Formula; System; Theory; Remark; ⁷¹Ga quadrupolar coupling constant C_Q [MHz]; EFG asymmetry parameter η
amorphous form of InGaZnO4; "Ga atom (bonded to 4 O; 3.92 Å from the defect) at an O vacancy (charge +2; the missing O was bonded to 2 In and 1 Zn; nearest metals In at 2.2 Å, Ga at 2.4 Å, Zn at 2.7 Å, Ga at 3.0 Å and In at 3.0 Å)"; DFT-r2SCAN; "such values missed their lab check; a learned potential made the glass; the sign means little, as η is near 1"; -8.9; 0.98